Q: What does r2SCAN+rVV10 give for the reaction Hf* + 4 Cl* + 4 Hhfac(g) → Hf vacancy + Hf(hfac)4(g) + 4 HCl(g) at a top Hf atom (originally bonded to 4 O and 3 Cl) on HfO2(-111) (monoclinic, chlorinated surface, 9.2 Cl/nm²) (in-plane supercell area: 1.31 nm2) (remark: this method missed its lab check on which materials etch; includes the strain of a crowded layer; may include a rearrangement of the surface)?
A: The overall reaction energy per atom removed is 0.02 eV.

Q: What does r2SCAN+rVV10//rev-vdW-DF2 give for splitting of chemisorbed AlCl3F into adsorbed AlCl3 and a fluorine adatom on Al-terminated Al3Ti(110) (remark: the same calculation in rev-vdW-DF2 missed its lab check)?
A: The forward activation barrier from the adsorbed reactant is 0.31 eV.

Task: estimate the HSE06 result for an O vacancy near the interface of SiO2 on the polar faces of 4H-SiC (0.7 Å into the amorphous SiO2 from interface 2, the C face, (000-1), of 4H-SiC against SiO2, at a site bonded to 1 C + 1 Si) (remark: one site in one model).
Answer: net spin magnetic moment in charge state -1 1 μB, shortest C-Si distance across the vacancy in charge state -1 2.76 Å and largest Hirshfeld atomic magnetic moment, on Si, in charge state -1 0.45 μB

Q: What does r2SCAN+rVV10 give for wurtzite Al0.83Sc0.17N with Y on 8.33% of the cation sites (stress-free, one quasi-random Al36Sc8Y4N48 cell)?
A: The effective coordination number of aluminum is 4.0, the average first-shell bond length of Al is 1.908 Å, the effective coordination number of yttrium is 4.1, the average first-shell bond length of Y is 2.195 Å, the effective coordination number of scandium is 3.9 and the average first-shell bond length of Sc is 2.075 Å.

Task: estimate the B2GP-PLYP-D3(BJ)//ωB97X-D3(BJ) result for dissociative ionization of gaseous AsH2Br into AsH2 + Br⁺ + 2 e⁻ by electron impact (remark: not checked against measurements).
Answer: thermochemical onset at 0 K 14.23 eV

Q: What does rev-vdW-DF2 give for Mo(CH3NCH2)(N(CH3)2)3 adsorbed on Si-terminated tetragonal MoSi2(112)?
A: The net QTAIM charge on the adsorbate is -1.36 e, the Δφ on adsorption at 1.65 nm² per adsorbate is -1.30 eV and the top harmonic vibrational frequency of the adsorbed species is 3047 cm^-1.

Q: What does transition-state theory with Eckart tunneling on PBE0-D3(BJ)//ωB97X-D3(BJ) give for the gas-phase ligand exchange In(CH3)3 + SiH2I2 → In(CH3)2I + SiH2ICH3 (remark: not checked against measurements)?
A: The log10(k_∞/cm³ molecule⁻¹ s⁻¹) at 100 °C is -24.2, the log10(k_∞/cm³ molecule⁻¹ s⁻¹) at 200 °C is -22.4, the log10(k_∞/cm³ molecule⁻¹ s⁻¹) at 300 °C is -21.2 and the log10(k_∞/cm³ molecule⁻¹ s⁻¹) at 400 °C is -20.4.

Task: estimate the optB88-vdW//rev-vdW-DF2 result for the reaction RuI* → Ru* + I* on Ru(0001) (remark: this method puts whole depositions too far uphill; a pose with a barely broken bond is lower).
Answer: ΔE of reaction with adsorbates at infinite separation -0.49 eV

Q: What does HSE06 ΔSCF on r2SCAN+rVV10 geometries give for a C atom (bonded to 3 H and C; 1.8 Å above the adsorbate-free surface's top heavy atom) of intact adsorbed Hf(MeCp)2Me(OMe) on dehydrated a-SiO2 (strained, exposed Si sites, 1.4 free OH nm⁻²) (adsorption density 0.69 nm⁻²) (remark: not checked against measurements; one small patch, and a learned potential made the glass; the surface is metastable, as it has a lower form)?
A: The core-level C 1s binding-energy shift (relative to C bonded to 3 H and C in gaseous Hf(MeCp)2Me(OMe)) is -0.06 eV.

Task: estimate the HSE06 result for Zn on Si's site next to Zn on Si's site in diamond cubic Si (space group Fd-3m) (charge +1, spin 1/2, about C2h symmetry, nucleus: Si with 4 Si at 2.33 to 2.36 Å, 3.81 Å from the atom with the most spin, mean of 4 alike) (remark: probably depends on the cell's size; sensitive to the k-mesh; the isotropic part lacks core polarization).
Answer: isotropic part of the ²⁹Si hyperfine tensor 1.25 MHz and axial spin-dipolar term b of the ²⁹Si A-tensor (A∥ = a_iso + 2b) -1.95 MHz

Task: estimate the PBEsol result for a Mg interstitial (Mg_i) in rutile SnO2 (space group No. 136) (minimum-energy geometry along the jump path) (remark: not checked against measurements).
Answer: defect relaxation volume in charge state +2 at E_F = E_VBM 8.3 Å^3 and relaxation volume of the defect with charge +2, electron chemical potential at the CBM 25.5 Å^3

Task: estimate the RPBE//rev-vdW-DF2 result for the surface step CH3C(C)C(CH2)CH3(ads) → CH3C(C)C(CH)CH3(ads) + H(ads) on CsCl-structured RuSi(110) with mixed Ru/Si termination (remark: not checked against measurements).
Answer: ΔE of reaction with adsorbates at infinite separation 0.53 eV

Task: estimate the RPBE on r2SCAN geometries result for Cu-site Sc at the energy barrier top for 1/6[11-2] shear on (111) in Cu (space group No. 225) (remark: not checked against measurements).
Answer: segregation energy at the site closest to the fault plane (negative = bound) -0.102 eV

Q: What does PBE0-D3(BJ)//ωB97X-D3(BJ) give for the gas-phase dissociative ionization e⁻ + ZnEt(nBu) → Zn(nBu)⁺ + C2H5 + 2 e⁻ (remark: not checked against measurements)?
A: The thermochemical onset at 0 K is 9.44 eV.

Task: estimate the harmonic transition-state theory on optB88-vdW//rev-vdW-DF2 result for SiHCl3* dissociation to SiCl3* and H* on the Co/Si-terminated CoSi(100) surface at a preadsorbed O coverage of 7.7 nm⁻² (periodic surface cell of 1.17 square nanometres) (remark: the same calculation in rev-vdW-DF2 missed its lab check on clean surfaces' barriers; the surface itself rearranges; the layer rearranges into a lower form than its reference; an adsorbed state may be short-lived; it may split as it lands; the layer has a lower arrangement that the search missed; counts from the reactant's rearranged layer; the barrier may be too low, as DFT didn't follow the whole path).
Answer: decadic logarithm of the forward rate coefficient in s⁻¹ at 200 °C 9.3, decadic logarithm of the forward rate coefficient in s⁻¹ at 300 °C 9.8 and decadic logarithm of the forward rate coefficient in s⁻¹ at 400 °C 10.2

Q: What does ωB97X-D3(BJ) give for gaseous Zn(OH)(Me-amd)⁻ (doublet, anion of: (N,N'-dimethylacetamidinato)(hydroxo)zinc) (remark: the ion is at best metastable)?
A: The zero-point energy correction is 3.871 eV.

Task: estimate the PBE0-D3(BJ) result for the gas-phase reaction NbF4Br → NbF4 + Br (remark: not checked against measurements).
Answer: BDE at 298 K 284.1 kJ/mol and reaction entropy ΔS_r (298 K, 1 bar) 136 J/(mol K)

Q: What does r2SCAN+rVV10 give for hydroxylated wurtzite ZnO(0001) bearing 5.6 μ-OH per nm², after Br replaced 0.9 OH per nm² (in-plane supercell area: 1.08 nm2) (remark: a rebuilt layer, which a real surface needn't reach; the polar slab has an unscreened field)?
A: The initial mean Bader charge of surface Zn later bonded to 1 added Br is 1.31 e, the mean Bader charge of surface Zn bonded to 1 added Br, after modification is 1.24 e, the initial mean bond distance to back-bonded O neighbours, intact bonds, for surface Zn that takes up 1 added Br is 1.986 Å and the final mean length of surviving Zn–O back bonds at surface Zn coordinated by 1 added Br is 1.958 Å.

Q: What does PBEsol + harmonic transition-state theory on rescaled r2SCAN geometries and vibrations give for an excess nitrogen atom in a-W2N (average over simulation cells, without tunneling correction) (remark: not checked against measurements; the glass itself settled at a site, which makes this unsure; the glass itself settled at a saddle, which makes this unsure; leaves out a cell with no converged saddle; exchange with the host's own atoms wasn't searched, and may be easier; for H in metallic glasses such barriers are mostly above the measured ones; a learned potential made the glass; may be off by several orders of magnitude)?
A: The log10 diffusivity (m²/s, 25 °C) is -50.3, the log10 diffusivity (m²/s, 100 °C) is -41.5 and the log10 diffusivity (m²/s, 400 °C) is -25.9.

Q: What does PBEsol + Landauer transport give for O at the Σ5 (310)[001] symmetric tilt grain boundary in bcc Mo (interstitial, 1.27 solute atoms per nm²) (remark: the same calculation in r2SCAN missed its lab check on pure metals' clean boundaries; may not be converged)?
A: The solute-induced increase in specific grain boundary resistance is 0.113 fΩ m², the specific resistance is 0.750 fΩ m², the average probability of electron reflection is 48.7 % and the Landauer conductance divided by cross-sectional area is 0.6494 ×10¹⁵ S/m².

Q: What does B2GP-PLYP-D3(BJ)//ωB97X-D3(BJ) give for dissociative ionization of gaseous WCl2Br3 into WCl2Br2 + Br⁺ + 2 e⁻ by electron impact (remark: not checked against measurements)?
A: The thermochemical onset at 0 K is 13.96 eV.

Q: What does PBEsol give for AgMo6S8 Chevrel phase (structure optimized with r2SCAN)?
A: The ballistic-limit conductance per cross-sectional area, current crossing the (0001) plane is 0.249 ×10¹⁵ S/m², the ballistic-limit conductance per cross-sectional area, current crossing the (10-10) plane is 0.208 ×10¹⁵ S/m², the ballistic-limit conductance per cross-sectional area, current crossing the (11-20) plane is 0.207 ×10¹⁵ S/m² and the ballistic-limit conductance per cross-sectional area, current crossing the (10-11) plane is 0.216 ×10¹⁵ S/m².

Q: What does ωB97M-V//ωB97X-D3(BJ) give for gaseous Ir(CO)(PF3) (name: carbonyl(trifluorophosphine)iridium) (remark: not checked against measurements; unsure, as CCSD(T) disagrees)?
A: The AEA is 1.92 eV and the vertical electron detachment energy of the anion is 2.76 eV.

Task: estimate the r2SCAN result for Pbcn HfO2 with Sn on 3.12% of cation sites and uncompensated O vacancies on 3.12% of O sites (fully relaxed, single Hf31SnO62 SQS) (remark: not checked against measurements).
Answer: shortest lattice parameter of the pseudocubic cell 4.907 Å, middle pseudocubic lattice parameter 5.216 Å and longest pseudocubic axis 5.731 Å